First-principles data

Compound, Space group, Case, Method, Theoretical bandgap energy [eV]
As2 Ga1 In2 P1(112̄0), "P3m1, trigonal", 4.2 Å thin film, HSE06 hybrid DFT, 2.31